CH<sub>3</sub>CH<sub>2</sub>C(O)CHCHCCHCH/Mo(110)
functional: rev-vdW-DF2
sum of net atomic Bader charges over the adsorbate: -2.29 e
work-function difference between the surface with and without the adsorbate, one adsorbate per 1.12 nm²: -0.62 eV
upper end of the adsorbate's harmonic vibrational spectrum: 3020 cm⁻¹

atomic Cl adsorbed on Ru(0001) precovered with 6.9 Cl per nm², 1.02 nm² cell
functional: rev-vdW-DF2
sum of net atomic Bader charges over the adsorbate: -0.42 e
work function change upon adsorption, ΔΦ: -0.01 eV
upper end of the adsorbate's harmonic vibrational spectrum: 251 cm⁻¹